| Compound | Symmetry | System | Theory | Result |
|---|---|---|---|---|
| phi-AgIn2 | - | - | r2SCAN | formation energy 0.0 eV per atom |
| hexagonal Nb2VN3 | P-6m2 | - | PET-OMat-S (machine-learned potential) | volume 10 Å³ per atom |
| cubic SrF2 | Fm-3m | -0.75% biaxial strain in the (110) plane | r2SCAN | mean electron effective mass 0.52 electron masses |
| tetragonal B2NAs | P-4m2 | ε_biax = +2% in the (001) plane | r²SCAN+rVV10 | volume 10 Å³ per atom |